Calculated properties

Zn$_7$Ga$_2$ in P$\bar{3}$1m, No. 162 by DFT (r2SCAN) → formation energy per atom 0.06 eV/atom